First-principles data

PBEsol predicts that La4C4SO3 (Cm) has an average ε$_{∞}$ of 5.189 and a polarization-averaged long-wavelength refractive index of 2.278.
PBEsol+DMFT gives trigonal Co$_{2}$Al$_{2}$Ge (P$\bar{3}$m1, No. 164) a max. long-lived d moment (PM state) of 0.125 μ_B, a maximum equal-time d-shell moment of 1.331 μ_B and a quasiparticle mass renormalisation of 1.298.